DFT results

At the ωB97X-D3(BJ) level, the gas-phase reaction MoO2Cl2 + C6H5OH → MoO(OC6H5)(OH)Cl2 (second reactant: a molecular model of a phenolic hydroxyl; surface modeled: an oxidised carbon mask, or a resist) shows a reaction entropy at 298 K and 1 bar of -169.8 J/(mol K) and a zero-point contribution to the reaction enthalpy of 1.5 kJ/mol.